First-principles data

| Formula | Symmetry | Case | Functional | Remark | Result |
|---|---|---|---|---|---|
| theta-Al2O3 | C2/m | F on O's site next to N on O's site, charge -1, spin 1/2, on the O site with 3 Al at a mean 1.83 Å and the O site with 4 Al at a mean 1.93 Å, about C1 symmetry, nucleus: Al with 6 O at 1.78 to 2.04 Å, 3.23 Å from the atom with the most spin | HSE | this charge is never the stable one | ²⁷Al quadrupolar coupling constant -8.70 MHz; η_EFG 0.50; net spin within the atom's Voronoi cell 0.014 electrons; site-projected net spin of s character (PAW sphere) 0.008 electrons; p-orbital spin population in the atom's PAW sphere 0.006 electrons; d-projected spin magnetization within the atom's PAW sphere 0.002 electrons |
| wurtzite AlN | P63mc | Au on Al's site, charge 0, spin 1, about C1 symmetry, nucleus: Al with 4 N at 1.88 to 1.90 Å, 3.12 Å from the atom with the most spin | PBEsol on HSE06 geometries | - | ²⁷Al quadrupolar coupling constant 3.15 MHz; net spin within the atom's Voronoi cell 0.003 electrons |
| rutile GeO2 | P42/mnm | Al on Ge's site next to Al on Ge's site, charge 0, spin 1, about Cs symmetry, nucleus: Al with 6 O at 1.82 to 1.98 Å, part of the defect, 1.98 Å from the atom with the most spin | PBEsol on HSE06 geometries | not a gapped ground state in this method | ²⁷Al quadrupolar coupling constant 3.06 MHz; net spin within the atom's Voronoi cell -0.007 electrons |
| ZrHfO₄ | Pc, monoclinic | complex formed by aluminum incorporated on the hafnium sublattice and lanthanum incorporated on the hafnium sublattice, polar orthorhombic phase, Hf and Zr in alternate (001) planes, charge -1, spin 1/2, about C1 symmetry, nucleus: Al with 6 O at 1.88 to 2.02 Å, part of the defect, 1.88 Å from the atom with the most spin | HSE | this charge is never the stable one | ²⁷Al quadrupolar coupling constant -5.31 MHz; η_EFG 0.60; net spin within the atom's Voronoi cell -0.011 electrons; site-projected net spin of s character (PAW sphere) -0.003 electrons; p-orbital spin population in the atom's PAW sphere -0.005 electrons; d-projected spin magnetization within the atom's PAW sphere -0.001 electrons |